1. Ni2SnSb [P-6m2, #187]: r2SCAN+rVV10 total magnetic moment per atom 0.00 μ_B/atom
2. chromium germanium carbide [R-3m, #166]: DFT-r2SCAN largest local moment 2.02 μB, Js 0.00 T, absolute spin polarisation at the Fermi level 0.00 %, energy advantage of parallel spin alignment over the best alternative arrangement -30 meV per magnetic atom
3. InGa3Te4 [P3m1]: r2SCAN+rVV10 bulk modulus K 25 GPa
4. Mg2Zn [Fddd, #70]: DFT-r2SCAN total magnetic moment per atom 0.00 μ_B/atom
5. V2O3(SO4)2 [C2, #5]: r2SCAN+rVV10 theoretical density 3.20 g/cm³, cohesive energy 5.01 eV/atom
6. Hg2CdZnS4 [I-42m, #121]: DFT-r2SCAN average volume per atom 24.1 A^3/atom
7. C3S [P4/ncc, #130]: DFT-r2SCAN theoretical density 3.19 g/cm³, decomposition energy (negative if stable) 17 meV/atom, cohesive energy 6.07 eV/atom; vs expt.: Ca3SiO5 (hatrurite, R3m): density = 3.02 g/cm³
8. HgIn4Te2Se(111) surface [P2/m, #10]: r2SCAN+rVV10 electron work function 4.30 eV